DFT-r2SCAN gives orthorhombic Ta$_{5}$Ge (Cmmm) (on the lattice of Ta5Sn) (remark: without LO-TO splitting) an ω$_{max}$(Γ) of 181 cm-1.